Within r²SCAN, Hf3ZrO8 (space group P-4m2) (-1% biaxial strain in the (100) plane) (remark: doubtful) is found to have a hole mass (harmonic mean over directions) of 1.215 m_e.

Within PET-OMat-S (machine-learned potential), FePdLaGe2 (space group F222) is found to have a bulk modulus of 84 GPa.

Si3P4 (space group P6_3/m) (under 0.5 GPa pressure) was studied in PBE+D3, where its calculated band gap equals 0.00 eV.

Within GGA-PBE, lacunar spinel GaMo4Se8 (remark: doubtful: it includes the strain energy of another functional's geometry) is found to have a formation energy of -0.55 eV per atom.

Within SevenNet-l3i5 (machine-learned potential), Ni2Co2WSi7 (space group R3m) (ε_biax = -1% in the (0001) plane) is found to have an energy relative to the unstrained cell of 1.820 meV/atom and a mean in-plane stress, positive in tension of -2.156 GPa.

Within vdW-DF-cx, Ag6Mg (space group I4/mmm) (-0.5% axial strain in the [100] direction) is found to have a density of states within about 0.2 eV of the Fermi level of 0.280 states/eV per atom, an energy relative to the unstrained cell of 0.038 meV/atom and a uniaxial stress, positive in tension of -0.219 GPa.

Within PET-OMat-S (machine-learned potential), MoTiN (space group Fdd2) is found to have a volume of 12.4 Å³ per atom.

Al3Sc4N7 (space group R3m) was studied in MACE-MPA-0 (machine-learned potential) (remark: without LO-TO splitting), where its highest zone-center phonon equals 693 cm⁻¹.

Within PET-MAD-S 1.6 (machine-learned potential), antiperovskite PbLa3C is found to have a volume of 28.2 Å³ per atom.

Within GGA-PBEsol, ordered Sc0.75Al0.25N (space group I4/mmm) is found to have a calculated smallest direct gap of 0.247 eV.

Within GW (G0W0@PBE), RbO3Cl (space group R3m) (+1.6% axial strain in the [1-100] direction) is found to have a calculated smallest direct gap of 8.790 eV.

Ge2Si (space group C2/m) (ε_biax = -0.5% in the (001) plane) was studied in GGA-PBEsol, where its volume equals 21.8 Å³ per atom.

A sheet of CrCl3 was studied in GGA-PBE, where its mean distance to the nearest neighbour equals 2.356 Å, its height between the outermost atoms equals 2.689 Å, its lattice constant a equals 6.024 Å and its mean distance from the Cr site to its 6 nearest neighbours equals 2.356 Å.

Within GGA-PBEsol, Al5Ni3 (space group P4/mmm) (ε_biax = -1% in the (001) plane) is found to have a lattice constant a of 3.800 Å, a lattice constant c of 7.016 Å, a density of 5.098 g/cm³, a mean distance to the nearest neighbour of 2.535 Å, a shortest distance from Al to its first shell of neighbours of 2.484 Å and a longest distance from Al to its first shell of neighbours of 2.692 Å.

YSc2InN4 (space group P2/m) was studied in r2SCAN+D3(BJ) (remark: doubtful), where its mean electronic relative permittivity equals 8.565.

TiNb3O8 (space group C222) was studied in GGA-PBE (remark: doubtful: it includes the strain energy of another functional's geometry), where its formation energy equals -2.56 eV per atom.

Within GGA-PBEsol, Cr2O3 (space group R-3c) (+1% (0001) biaxial strain, out-of-plane dimension fixed) is found to have a largest spin moment on one atom of 2.469 μB, an energy relative to the unstrained cell of 2.227 meV/atom and a mean in-plane stress, positive in tension of 4.371 GPa. As measured, unstrained Cr2O3 (corundum, R-3c) has an ordered moment of 2.76 μB (for Cr).

Within mBJ, HfAl2SrO6 (space group R32) (under 8 GPa pressure) (remark: doubtful) is found to have a hole mass (harmonic mean over directions) of 1.883 m_e.

TaInSe4 (space group Cmmm) was studied in MACE-MPA-0 (machine-learned potential), where its lowest optical phonon at the zone centre (negative if imaginary) equals -27.63 cm⁻¹.

ordered Al0.5Ga0.5As (space group P-4m2) (ε_biax = +0.8% in the (001) plane) was studied in GGA-PBEsol, where its volume equals 23.0 Å³ per atom.

W2MoO9 (space group Cmmm) (+1.5% biaxial strain in the (001) plane) was studied in GGA-PBEsol, where its energy relative to the unstrained cell equals 8.887 meV/atom and its mean in-plane stress, positive in tension equals 6.529 GPa.

LaAgOS (space group P3m1) (+2.25% shear strain between [1-100] and [0001]) was studied in GGA-PBE, where its mean distance to the nearest neighbour equals 2.426 Å, its shortest distance from Ag to its first shell of neighbours equals 2.426 Å and its longest distance from Ag to its first shell of neighbours equals 2.426 Å.

NiRu5Ge3Si3 (space group Imm2) was studied in PBEsol+SOC, where its calculated band gap equals 0.00 eV.

Within rev-vdW-DF2, Ge2Sn3S5Se5 (space group P3m1) is found to have a formation energy of -0.31 eV per atom.

Within SCAN, TaMoSe3Te (space group P3m1) (remark: doubtful: it includes the strain energy of another functional's geometry) is found to have a formation energy of -0.59 eV per atom.

Within GGA-PBEsol, α-Al2O3 (-3.6% (0001) biaxial strain, out-of-plane dimension fixed) is found to have an electron effective mass of 0.41 electron masses.

A sheet of HfTiTe4 was studied in r²SCAN, where its density of states within about 0.2 eV of the Fermi level equals 0.333 states/eV per atom and its mean in-plane Young's modulus of the sheet equals 47.52 N/m.

Within GGA-PBEsol, AgTe (space group F-43m) is found to have a density of states within about 0.2 eV of the Fermi level of 0.888 states/eV per atom and a mean Fermi velocity of 5.491 10⁵ m/s.

zinc-blende Si0.5Sn0.5 (+1% axial strain in the [111] direction) was studied in rSCAN, where its electron effective mass equals 0.14 electron masses.

Within r2SCAN+rVV10, a 2D sheet of Pt3S3Te2Se (remark: doubtful) is found to have an ionization energy of 5.25 eV.

Within GGA-PBE, a 2D sheet of SnNb3Se2S6 (+3% in-plane biaxial strain) is found to have a work function of 5.48 eV.

TcN (space group P63/mmc) was studied in GGA-PBEsol, where its formation energy equals -0.12 eV per atom.